Simulation summary

1. FrRhF6 in R-3, (11-20) surface, 12.0 Å film: r2SCAN mean nearest-neighbour (NN) spacing 2.026 Å, geometric slab thickness excluding atomic radii 10.85 Å, shortest interatomic distance 1.849 Å